DFT results

| Formula | Symmetry | Case | Functional | Remark | Magnetic moment [Bohr magnetons per atom] |
|---|---|---|---|---|---|
| Mn4FePtNi4 | P4/m | (110) surface, 18.8 Å film | WC | doubtful: the cells may differ in a second way, such as a distortion that only some of them made, so their differences needn't come from the stated change | 2.09 |